First-principles data

| Crystal | Symmetry | System | Functional | Remark | Result |
|---|---|---|---|---|---|
| monoclinic YTaO4(010) surface | No. 14 | slab thickness = 9.9 Å | revTPSS | doubtful: it includes the strain energy of another functional's geometry | specific surface energy 0.95 J m⁻² |
| rhombohedral ordered PbS0.5Se0.5(11-20) surface | No. 166 | slab thickness = 4.3 Å | PBEsol | - | E_vac − E_VBM 4.85 eV |
| hexagonal perovskite RbNiCl3 | - | substitutional Cr impurity at the Ni site, substituted fraction x = 1/6 | PBEsol | - | net magnetic moment of the simulation cell (spin only) 12 μ_B |
| trigonal CdZnSSe(11-20) surface | No. 156 | slab thickness = 4.1 Å | PBEsol | - | E_vac − E_CBM 3.65 eV |
| trigonal WMo3SeTe7 | No. 156 | substitutional Bi impurity at the Mo site (site 3 of 3), 16.7% Bi substitution | rVV10 | - | calculated highest occupied to lowest unoccupied eigenvalue gap 0.000 eV |
| trigonal InGaSeTe | No. 156 | substitutional I impurity at the Te site (next to 3 Ga), substituted fraction x = 1/8 | SevenNet-0+D3(BJ) (machine-learned potential) | - | substitutional energy -0.57 eV |
| rhombohedral InBNSb | No. 160 | substitutional O impurity at the N site, substituted fraction x = 1/7 | PBE | - | average DOS within approximately ±0.4 eV of the Fermi level 0.149 states/eV per atom |
| BaTaO3 | Pm-3m | - | PBEsol | - | average DOS within approximately ±0.4 eV of the Fermi level 0.232 states/eV per atom; GH 97.52 GPa; Young's modulus (Voigt–Reuss–Hill average) 251.0 GPa; elastic stiffness constant C11 378.7 GPa; elastic stiffness constant C12 105.1 GPa; elastic stiffness constant C44 77.54 GPa |